Simulation summary

| Compound | System | Method | Remark | Core-level O 1s binding-energy shift (relative to the same atom without the defect) [eV] |
|---|---|---|---|---|
| a-Al2O3 on a-InGaZnO4 | O atom (bonded to 1 W at 1.78 Å and 2 Zn at 2.07 to 2.30 Å; bonded to the added W; 5.3 Å into the amorphous InGaZnO4 from the interface) at W on Ga's site with added H (charge +4; 6.7 Å into the amorphous InGaZnO4 from the interface) in a stack | HSE06 ΔSCF | atoms' shifts narrowly missed their lab check; one small model of the interface; includes a wider rearrangement of the stack | 0.85 |